Computed values

* monoclinic Zr4CoCuP2 (Pm): r2SCAN meta-GGA shear modulus μ 91.3 GPa, E-modulus 228 GPa, lateral contraction ratio ν 0.25, ρ_calc 6.75 g/cm3, bulk modulus of elasticity 151 GPa, elastic anisotropy index Aᵁ 0.23
* monoclinic Cu3ReBr2F6 (C2/m): r2SCAN meta-GGA calculated energy gap including spin-orbit interaction 0.00 eV
* tetragonal Ta5RhIr4 (P4/mmm): r2SCAN meta-GGA interband ε2 at 0.5 eV 38, interband ε2 at 0.75 eV 18, interband ε2 at 1 eV 11, interband ε2 at 1.25 eV 6.8, interband ε2 at 1.5 eV 7.6, interband ε2 at 2 eV 15
* tetragonal YNbSn (P4/nmm): r2SCAN meta-GGA mean atomic volume 24.0 Å^3/atom